Q: What does r²SCAN give for an added Cu atom in CoSi2 (cobalt disilicide) (space group Fm-3m) (occupying a Co site after displacing its Co atom)?
A: The distance of the Cu defect from the nearest ideal Co lattice position is 0.03 Å.